Simulation summary

r2SCAN meta-GGA run on La-Pt-Cu-Ga compound LaPt₂CuGa (#119) finished: average volume of lanthanum atoms by Bader partitioning = 20.7 Å3, average volume of platinum atoms by Bader partitioning = 23.8 Å3, average volume of copper atoms by Bader partitioning = 13.5 Å3, average volume of gallium atoms by Bader partitioning = 14.2 Å3
r²SCAN+U run on Ba4Y2Fe2O11 (Pmc21) finished: average volume of barium atoms by Bader partitioning = 23.6 Å3, average volume of yttrium atoms by Bader partitioning = 12.1 Å3, average volume of iron atoms by Bader partitioning = 8.7 Å3, average volume of oxygen atoms by Bader partitioning = 14.8 Å3